Calculated properties

Pb3Sn2GeTe6 in #12; r²SCAN+rVV10; per-atom electron population of the occupied Pb(6s) states: 1.9; occupied Pb 6s band center relative to the valence band maximum: -8.11 eV; per-atom electron population of the occupied Pb(6p) states: 1.8; per-atom electron population of the occupied Sn(5s) states: 1.9; occupied Sn 5s band center relative to the valence band maximum: -6.21 eV; per-atom electron population of the occupied Sn(5p) states: 1.9